Within rev-vdW-DF2, rhombohedral aluminum carbide is found to have a theoretical density of 2.95 g/cm3 and an E_hull (compound itself excluded from the hull) of -178 meV per atom. In experiments on it, the density is 2.99 g/cm³ (theoretical density).

Within DFT (r2SCAN), the CaPd8(211) surface in I4/mmm, #139 is found to have an electron work function of 4.21 eV.

cubic gallium phosphide was studied in DFT (r2SCAN), where its formation enthalpy equals -0.53 eV atom⁻¹. Experiment gives it a formation enthalpy of -100.2 kJ/mol, or -0.5193 eV/atom (zincblende, 298 K).

SmIO5 in C2/c, #15 was studied in hybrid DFT (HSE06) (remark: without LO-TO splitting), where its top zone-centre optical mode equals 848 cm⁻¹.

Within DFT (r2SCAN), MoOs3 in P63/mmc is found to have a formation enthalpy of -0.05 eV atom⁻¹.

Within r²SCAN+rVV10, Lu3AlO6 in P21/m is found to have a computed E_gap of 4.51 eV.

Within an independent-particle absorption spectrum (r²SCAN, shifted to HSE06's gap), CaHg(CO3)2 in R-3 is found to have a computed offset of the absorption edge above Eg of 0.87 eV, a birefringence (λ = 589 nm) of 0.223 and a 589 nm refractive index of 1.80.

Within DFT (r2SCAN), Rb2Au4Cd5 in Fmmm, #69 is found to have a K0 of 31 GPa.